Simulation summary

Ni3In (space group Pm-3m), As incorporated on the In sublattice, sublattice concentration 1/8; r²SCAN (remark: doubtful: it includes the strain energy of another functional's geometry); substitution energy: -0.40 eV